Computed values

We ran DFT (PBEsol) on NiZrSi (P6_3mc) and found that its lowest optical phonon at the zone centre (negative if imaginary) is 155.1 cm⁻¹.
We ran HSE06 hybrid DFT on AlIr2Mo(110) surface (P4/mmm) (8.0 Å thin film) (remark: doubtful: it includes the strain energy of another functional's geometry) and found that its surface energy is 3.09 J/m².